When the beta-silicon nitride (0001) surface in #176 (5.8 Å thin film) is calculated with revPBE+D3, the CBM depth below vacuum is 3.9 eV. In experiments on Si3N4 (amorphous), the electron affinity is 2 eV.

We ran PET-OMat-S (machine-learned potential) on the GeNi2Si (010) surface in #26 (16.8 Å thin film) and found that its surface energy is 1.8 J m⁻².

When a two-dimensional crystal of S5Se3Ti2Zr2 is calculated with DFT (PBEsol), the enthalpy of formation is -1.3 eV per atom.

When tungsten disulfide in #194 is calculated with PBE+D3(BJ), the lattice parameter a is 3.154 Å and the length of lattice vector c is 12.13 Å. Experiment gives it a = 3.18 Å (tungstenite).

When AlCu2GaS4 in #82 is calculated with DFT (PBE), the enthalpy of formation is -0.7 eV per atom.

We ran DFT (PBE) on disilicon dinitride oxide in #36 (remark: doubtful: it includes the strain energy of another functional's geometry) and found that its enthalpy of formation is -1.6 eV per atom. In the lab, Si2N2O (Cmc21) shows a formation enthalpy of -925 kJ/mol (sinoite, 298.15 K).

We ran DFT (PBE) on a neutral scandium-on-gallium antisite defect in Ga2InO6Sc in #164 (30 atoms per supercell, pure elements as reference) (remark: doubtful: it includes the strain energy of another functional's geometry) and found that its E_form is -3.6 eV.

When the wurtzite cadmium telluride (10-10) surface (12.1 Å thin film) is calculated with revPBE (remark: doubtful: it includes the strain energy of another functional's geometry), the surface energy is 0.1 J m⁻².